Sc2PBr2 in No. 164 by r2SCAN+rVV10 => average Bader charge of Sc 1.69 e, average Bader charge of P -1.93 e, average Bader charge of Br -0.73 e
Pd4Pt3P2 in P-1 by r2SCAN meta-GGA => average Bader charge of Pd 0.05 e, average Bader charge of Pt -0.21 e, average Bader charge of P 0.22 e
MgNbPd4 in No. 12 by r2SCAN meta-GGA => average Bader charge of Mg 1.59 e, average Bader charge of Nb 1.26 e, average Bader charge of Pd -0.71 e
ErNiIn in No. 189 by r2SCAN meta-GGA => average Bader charge of Er 1.49 e, average Bader charge of Ni -1.11 e, average Bader charge of In -0.38 e
Ba4Re2O9(BO3) in No. 8 by r2SCAN meta-GGA => average Bader charge of Ba 1.64 e, average Bader charge of Re 2.85 e, average Bader charge of B 2.39 e, average Bader charge of O -1.22 e
CsSmCdSe3 in No. 63 by r2SCAN+rVV10 => average Bader charge of Cs 0.81 e, average Bader charge of Sm 1.88 e, average Bader charge of Cd 0.65 e, average Bader charge of Se -1.11 e
Na5HfAs3 in P21/c by r2SCAN meta-GGA => average Bader charge of Na 0.81 e, average Bader charge of Hf 1.67 e, average Bader charge of As -1.91 e
Ba11Cd6Sb12 in No. 12 by r2SCAN+rVV10 => average Bader charge of Ba 1.30 e, average Bader charge of Cd 0.14 e, average Bader charge of Sb -1.26 e
BaSrZnN2 in No. 107 by r2SCAN meta-GGA => average Bader charge of Ba 1.35 e, average Bader charge of Sr 1.49 e, average Bader charge of Zn 0.53 e, average Bader charge of N -1.69 e
Y3Mg3IrZn2 in No. 189 by r2SCAN meta-GGA => average Bader charge of Y 1.53 e, average Bader charge of Mg 1.35 e, average Bader charge of Ir -4.02 e, average Bader charge of Zn -2.31 e
Bi3RhO7 in No. 20 by r2SCAN meta-GGA => average Bader charge of Bi 2.06 e, average Bader charge of Rh 1.63 e, average Bader charge of O -1.12 e
Ga2RhC4O4Cl7 in No. 2 by r2SCAN+rVV10 => average Bader charge of Ga 1.65 e, average Bader charge of Rh 0.67 e, average Bader charge of C 1.16 e, average Bader charge of O -1.13 e, average Bader charge of Cl -0.59 e
orthorhombic Li2NiO2 by r2SCAN+U => average Bader charge of Li 0.89 e, average Bader charge of Ni 0.93 e, average Bader charge of O -1.35 e
Sr12MgAg5 in No. 71 by r2SCAN meta-GGA => average Bader charge of Sr 0.92 e, average Bader charge of Mg -2.29 e, average Bader charge of Ag -1.76 e
C4H8CuN4O8 in C2/c by r2SCAN+rVV10 => average Bader charge of Cu 1.25 e, average Bader charge of C 0.57 e, average Bader charge of O -0.74 e, average Bader charge of N -0.21 e, average Bader charge of H 0.41 e
CsRbBr2 in P4/mmm by r2SCAN+rVV10 => average Bader charge of Cs 0.82 e, average Bader charge of Rb 0.84 e, average Bader charge of Br -0.83 e